[LDA] Ti2Si3 (Fmmm): mean density of states in a window of roughly ±0.4 eV centred on EF = 0.368 states/eV per atom
[PBEsol] Ca₂Sr₅ (C2/c, no. 15): mean density of states in a window of roughly ±0.4 eV centred on EF = 1.568 states/eV per atom
[r2SCAN] Al₃Pt₅ (Pbam, no. 55), nickel-on-platinum substitution (next to 5 Al and 7 Pt), 1 in 20: mean density of states in a window of roughly ±0.4 eV centred on EF = 0.288 states/eV per atom
[PBEsol] ZnCo₄Sc (F-43m, no. 216), aluminum-on-zinc substitution, 1 in 4: mean density of states in a window of roughly ±0.4 eV centred on EF = 1.187 states/eV per atom, spin polarisation in the vicinity of the Fermi level = -49.83 %, total spin magnetic moment of the cell = 15.35 Bohr magnetons, maximum local spin moment = 1.080 Bohr magnetons